Relaxed structures from a DFT study of CH3CHCH2NCH3 adsorbed on Al/Cu-terminated θ-CuAl2(101)

They can include metastable forms and reference structures, such as a clean host or a free molecule. Learned potentials proposed many of the starting structures, and made any amorphous part.

A slab (Al48C4Cu24H9N), relaxed in rev-vdW-DF2 with the first 30 atoms held:
86
Lattice="12.0884 0 0 -3.0221 11.6434 0 0 0 22.5" pbc="T T F"
Al 3.979 2.763 6
Al 10.023 2.763 6
Al 0.957 6.644 6
Al 7.001 6.644 6
Al -2.065 10.525 6
Al 3.979 10.525 6
Cu 0 1.254 6.348
Cu 6.044 1.254 6.348
Cu 3.022 5.135 6.348
Cu 9.066 5.135 6.348
Cu 0 9.016 6.348
Cu 6.044 9.016 6.348
Al 0.957 3.626 6.696
Al 7.001 3.626 6.696
Al 3.979 7.507 6.696
Al 10.023 7.507 6.696
Al 0.957 11.388 6.696
Al 7.001 11.388 6.696
Al 2.065 1.235 7.896
Al 8.11 1.235 7.896
Al -0.957 5.116 7.896
Al 5.088 5.116 7.896
Al 2.065 8.997 7.896
Al 8.11 8.997 7.896
Cu 3.022 3.607 8.244
Cu 9.066 3.607 8.244
Cu 0 7.488 8.244
Cu 6.044 7.488 8.244
Cu 3.022 11.369 8.244
Cu 9.066 11.369 8.244
Al 5.095 2.096 8.616
Al 11.086 2.062 8.605
Al 2.046 5.956 8.579
Al 8.096 5.972 8.577
Al -0.993 9.845 8.586
Al 5.098 9.859 8.591
Al 0.957 3.562 9.721
Al 3.971 7.453 9.732
Al 7.049 3.595 9.756
Al 10.044 7.441 9.754
Al 0.962 11.312 9.752
Al 7.042 11.329 9.839
Cu 2.997 2.025 10.122
Cu -0.02 5.916 10.129
Cu 6.007 5.93 10.109
Cu 3.013 9.808 10.146
Cu 9.066 2.018 10.239
Cu 9.051 9.797 10.159
Al 7.038 8.193 10.429
Al 7.076 0.441 10.532
Al 10.052 4.299 10.549
Al 3.929 4.407 10.464
Al 0.953 8.259 10.492
Al 0.861 0.538 10.568
Al 4.992 2.006 11.633
Al 8.052 5.837 11.615
Al 5.048 9.661 11.61
Al -1.013 9.755 11.62
Al 2.014 5.905 11.651
Al 11.093 2.067 11.866
Cu 5.965 4.339 11.948
Cu 3.02 0.418 12.012
Cu 0.08 4.337 12.017
Cu 9.13 8.104 12.016
Cu 3.015 8.188 12.024
Cu 9.175 0.286 12.163
Al 7.577 2.521 12.266
Al 1.752 2.592 12.295
Al -1.349 6.34 12.344
Al 4.686 6.437 12.317
Al 1.622 10.254 12.342
Al 7.592 9.939 12.364
N 10.35 1.439 13.529
H 11.947 0.051 13.793
H 9.947 3.471 14.072
C 8.09 2.363 14.206
C 9.604 2.45 14.338
C 11.298 0.713 14.392
H 7.923 0.196 14.508
H 7.661 3.276 14.66
H 6.408 1.073 14.784
C 7.501 1.135 14.907
H -0.121 1.413 14.926
H 10.769 0.096 15.141
H 9.885 2.302 15.399
H 7.715 1.161 15.992

A slab (Al48C4Cu24H9N), relaxed in rev-vdW-DF2 with the first 30 atoms held:
86
Lattice="12.0884 0 0 -3.0221 11.6434 0 0 0 22.5" pbc="T T F"
Al 3.979 2.763 6
Al 10.023 2.763 6
Al 0.957 6.644 6
Al 7.001 6.644 6
Al -2.065 10.525 6
Al 3.979 10.525 6
Cu 0 1.254 6.348
Cu 6.044 1.254 6.348
Cu 3.022 5.135 6.348
Cu 9.066 5.135 6.348
Cu 0 9.016 6.348
Cu 6.044 9.016 6.348
Al 0.957 3.626 6.696
Al 7.001 3.626 6.696
Al 3.979 7.507 6.696
Al 10.023 7.507 6.696
Al 0.957 11.388 6.696
Al 7.001 11.388 6.696
Al 2.065 1.235 7.896
Al 8.11 1.235 7.896
Al -0.957 5.116 7.896
Al 5.088 5.116 7.896
Al 2.065 8.997 7.896
Al 8.11 8.997 7.896
Cu 3.022 3.607 8.244
Cu 9.066 3.607 8.244
Cu 0 7.488 8.244
Cu 6.044 7.488 8.244
Cu 3.022 11.369 8.244
Cu 9.066 11.369 8.244
Al 5.06 2.069 8.584
Al 11.123 2.083 8.589
Al 2.041 5.968 8.582
Al 8.081 5.962 8.581
Al -0.984 9.839 8.6
Al 5.072 9.843 8.592
Al 0.954 3.595 9.725
Al 3.999 7.436 9.708
Al 10.008 7.454 9.732
Al 7.012 3.57 9.753
Al 0.937 11.316 9.796
Al 7.024 11.335 9.764
Cu 9.081 2.063 10.146
Cu -0.023 5.947 10.131
Cu 6.021 5.913 10.146
Cu 3.003 2.039 10.158
Cu 2.998 9.81 10.153
Cu 9.076 9.83 10.202
Al 7.102 0.555 10.404
Al 0.976 0.508 10.484
Al 3.96 4.411 10.49
Al 10.02 4.411 10.506
Al 7.019 8.228 10.493
Al 0.899 8.346 10.578
Al 5.079 2.081 11.577
Al 2.006 5.891 11.645
Al 5.069 9.758 11.608
Al 11.115 2.027 11.655
Al 8.057 5.871 11.669
Al -1.043 9.686 11.84
Cu 3.094 8.142 11.93
Cu 9.103 0.454 12.049
Cu 6.074 4.309 12.037
Cu -0.015 4.361 12.025
Cu 9.018 8.162 12.04
Cu 3.071 0.503 12.059
Al 2.433 11.046 12.232
Al 1.706 2.669 12.276
Al -1.296 6.521 12.318
Al 7.67 10.265 12.341
Al 7.812 2.612 12.355
Al 4.696 6.376 12.357
N -0.454 10.677 13.409
H 0.781 8.963 13.739
H 0.724 0.024 13.786
C 0.647 9.981 14.16
C 2.001 10.695 14.166
C -1.489 11.171 14.345
H 2.748 9.973 14.547
H 4.317 1.064 14.674
H -1.93 10.338 14.921
C 5.033 0.308 15.039
H 1.956 0.262 15.05
H 6.024 0.787 15.054
H 0.293 9.838 15.199
H 4.76 0.067 16.083

A slab (Al48C4Cu24H9N), relaxed in rev-vdW-DF2 with the first 30 atoms held:
86
Lattice="12.0884 0 0 -3.0221 11.6434 0 0 0 22.5" pbc="T T F"
Al 3.979 2.763 6
Al 10.023 2.763 6
Al 0.957 6.644 6
Al 7.001 6.644 6
Al -2.065 10.525 6
Al 3.979 10.525 6
Cu 0 1.254 6.348
Cu 6.044 1.254 6.348
Cu 3.022 5.135 6.348
Cu 9.066 5.135 6.348
Cu 0 9.016 6.348
Cu 6.044 9.016 6.348
Al 0.957 3.626 6.696
Al 7.001 3.626 6.696
Al 3.979 7.507 6.696
Al 10.023 7.507 6.696
Al 0.957 11.388 6.696
Al 7.001 11.388 6.696
Al 2.065 1.235 7.896
Al 8.11 1.235 7.896
Al -0.957 5.116 7.896
Al 5.088 5.116 7.896
Al 2.065 8.997 7.896
Al 8.11 8.997 7.896
Cu 3.022 3.607 8.244
Cu 9.066 3.607 8.244
Cu 0 7.488 8.244
Cu 6.044 7.488 8.244
Cu 3.022 11.369 8.244
Cu 9.066 11.369 8.244
Al 5.075 2.092 8.579
Al 11.113 2.076 8.579
Al 2.076 5.979 8.592
Al 8.072 5.964 8.586
Al 5.041 9.823 8.606
Al -0.95 9.858 8.614
Al 0.95 3.574 9.731
Al 10.027 7.431 9.75
Al 7.001 11.325 9.719
Al 7.022 3.561 9.755
Al 4.021 7.448 9.841
Al 1.004 11.356 9.753
Cu 2.986 2.048 10.107
Cu 9.046 2.036 10.129
Cu -0.009 5.928 10.146
Cu 9.044 9.789 10.122
Cu 6.027 5.917 10.164
Cu 3.021 9.78 10.243
Al 4.013 4.312 10.429
Al 7.028 0.421 10.548
Al 0.909 0.526 10.464
Al 10.019 4.378 10.492
Al 1.033 8.208 10.532
Al 6.909 8.302 10.565
Al 5.027 1.952 11.621
Al 2.022 5.784 11.614
Al 8.054 5.875 11.619
Al -1.044 9.769 11.633
Al 11.081 2.023 11.651
Cu 2.945 0.459 11.944
Al 5.053 9.833 11.856
Cu 9.146 0.458 12.016
Cu 6.106 4.222 12.017
Cu -0.008 4.306 12.023
Cu 9.066 8.183 12.01
Cu 3.135 8.043 12.169
Al 7.716 2.458 12.345
Al 1.666 2.558 12.314
Al -1.397 6.377 12.34
Al 1.544 10.298 12.277
Al 7.803 10.363 12.291
Al 4.561 6.045 12.374
N 4.333 9.19 13.521
H 5.94 7.807 13.752
H 3.914 11.203 14.127
C 2.067 10.07 14.21
C 5.302 8.468 14.364
C 3.58 10.168 14.354
H 1.763 9.044 14.494
H 4.647 0.471 14.865
H 5.979 9.172 14.884
H 4.79 7.849 15.123
H 0.265 10.993 15.055
C 1.36 11.075 15.124
H 3.853 9.996 15.414
H 1.643 10.915 16.18

A slab (Al48C4Cu24H9N), relaxed in rev-vdW-DF2 with the first 30 atoms held:
86
Lattice="12.0884 0 0 -3.0221 11.6434 0 0 0 22.5" pbc="T T F"
Al 3.979 2.763 6
Al 10.023 2.763 6
Al 0.957 6.644 6
Al 7.001 6.644 6
Al -2.065 10.525 6
Al 3.979 10.525 6
Cu 0 1.254 6.348
Cu 6.044 1.254 6.348
Cu 3.022 5.135 6.348
Cu 9.066 5.135 6.348
Cu 0 9.016 6.348
Cu 6.044 9.016 6.348
Al 0.957 3.626 6.696
Al 7.001 3.626 6.696
Al 3.979 7.507 6.696
Al 10.023 7.507 6.696
Al 0.957 11.388 6.696
Al 7.001 11.388 6.696
Al 2.065 1.235 7.896
Al 8.11 1.235 7.896
Al -0.957 5.116 7.896
Al 5.088 5.116 7.896
Al 2.065 8.997 7.896
Al 8.11 8.997 7.896
Cu 3.022 3.607 8.244
Cu 9.066 3.607 8.244
Cu 0 7.488 8.244
Cu 6.044 7.488 8.244
Cu 3.022 11.369 8.244
Cu 9.066 11.369 8.244
Al 5.059 2.071 8.581
Al 11.122 2.082 8.589
Al 2.041 5.968 8.583
Al 8.081 5.962 8.579
Al -0.983 9.84 8.602
Al 5.068 9.842 8.594
Al 0.953 3.594 9.725
Al 3.999 7.437 9.709
Al 10.008 7.454 9.731
Al 7.013 3.57 9.754
Al 0.941 11.318 9.799
Al 7.024 11.334 9.765
Cu 9.081 2.064 10.149
Cu -0.023 5.945 10.13
Cu 6.022 5.912 10.143
Cu 3.001 2.04 10.155
Cu 2.992 9.815 10.165
Cu 9.075 9.831 10.202
Al 7.101 0.561 10.395
Al 0.973 0.51 10.483
Al 3.959 4.416 10.485
Al 10.02 4.411 10.508
Al 7.019 8.227 10.493
Al 0.9 8.341 10.575
Al 5.071 2.093 11.574
Al 2.006 5.887 11.646
Al 5.069 9.759 11.601
Al 11.114 2.026 11.657
Al 8.057 5.872 11.669
Al -1.045 9.676 11.835
Cu 3.094 8.137 11.931
Cu 9.1 0.451 12.049
Cu 6.078 4.31 12.035
Cu -0.015 4.36 12.026
Cu 9.015 8.161 12.04
Cu 3.072 0.504 12.053
Al 2.458 11.089 12.245
Al 1.707 2.668 12.277
Al -1.296 6.521 12.317
Al 7.67 10.265 12.342
Al 7.796 2.594 12.361
Al 4.699 6.371 12.356
N -0.446 10.665 13.394
H 0.856 8.991 13.689
H 0.754 0.039 13.803
C 0.667 9.992 14.135
C 1.987 10.766 14.175
C -1.459 11.172 14.346
H 4.818 0.12 14.614
H 3.25 9.028 14.593
H -1.902 10.344 14.929
H 2.01 0.256 15.045
C 3.033 10.027 15.011
H 3.986 10.576 15.051
H 0.313 9.794 15.166
H 2.686 9.879 16.05

A slab (Al48C4Cu24H9N), relaxed in rev-vdW-DF2 with the first 30 atoms held:
86
Lattice="12.0884 0 0 -3.0221 11.6434 0 0 0 22.5" pbc="T T F"
Al 3.979 2.763 6
Al 10.023 2.763 6
Al 0.957 6.644 6
Al 7.001 6.644 6
Al -2.065 10.525 6
Al 3.979 10.525 6
Cu 0 1.254 6.348
Cu 6.044 1.254 6.348
Cu 3.022 5.135 6.348
Cu 9.066 5.135 6.348
Cu 0 9.016 6.348
Cu 6.044 9.016 6.348
Al 0.957 3.626 6.696
Al 7.001 3.626 6.696
Al 3.979 7.507 6.696
Al 10.023 7.507 6.696
Al 0.957 11.388 6.696
Al 7.001 11.388 6.696
Al 2.065 1.235 7.896
Al 8.11 1.235 7.896
Al -0.957 5.116 7.896
Al 5.088 5.116 7.896
Al 2.065 8.997 7.896
Al 8.11 8.997 7.896
Cu 3.022 3.607 8.244
Cu 9.066 3.607 8.244
Cu 0 7.488 8.244
Cu 6.044 7.488 8.244
Cu 3.022 11.369 8.244
Cu 9.066 11.369 8.244
Al 5.06 2.08 8.591
Al 11.079 2.07 8.569
Al 2.029 5.953 8.568
Al 8.089 5.958 8.588
Al 5.045 9.837 8.582
Al -0.929 9.871 8.632
Al 0.935 3.577 9.686
Al 7.01 3.565 9.741
Al 3.999 7.411 9.687
Al 7.002 11.314 9.746
Al 10.028 7.452 9.758
Al 0.991 11.403 9.836
Cu 9.02 2.022 10.129
Cu -0.035 5.918 10.138
Cu 6.032 5.905 10.136
Cu 9.058 9.805 10.143
Cu 3.02 2.051 10.197
Cu 2.985 9.797 10.161
Al 0.954 0.493 10.502
Al 4.041 4.284 10.55
Al 9.984 4.387 10.492
Al 0.958 8.202 10.496
Al 7.024 8.237 10.486
Al 6.904 0.52 10.56
Al 11.018 1.996 11.624
Al 2.015 5.778 11.615
Al 5.05 9.723 11.562
Al 8.052 5.892 11.666
Al -1.052 9.769 11.7
Al 5.053 1.977 11.932
Cu 3.07 8.058 11.903
Cu 9.061 0.395 12.011
Cu -0.073 4.331 12.019
Cu 6.114 4.298 12.031
Cu 9.068 8.19 12.036
Cu 2.9 0.469 12.156
Al 1.503 2.559 12.204
Al 1.574 10.198 12.237
Al 7.767 2.538 12.318
Al 4.703 6.335 12.336
Al -1.377 6.42 12.342
Al 7.681 10.257 12.339
N 4.208 1.375 13.576
H 3.417 11.098 13.613
H 3.354 3.333 13.721
C 2.406 10.804 13.966
C 3.703 2.51 14.37
C 4.741 0.386 14.54
H 3.158 8.87 14.669
H 2.87 2.204 15.029
H 4.51 2.932 14.999
C 2.56 9.718 15.036
H 3.899 0.062 15.185
H 5.456 0.913 15.211
H 1.583 9.321 15.354
H 3.066 10.115 15.935
